DFT results

tetragonal ordered Mg0.5Zn0.5Se (space group #115), phosphorus in an interstitial position (P_i), an ordered alloy | r2SCAN+rVV10 | net atomic charge of P from Bader analysis, defect charge state +1 -0.13 e | net atomic charge of P from Bader analysis, defect charge state 0 -0.57 e | net atomic charge of P from Bader analysis, defect charge state -1 -1.01 e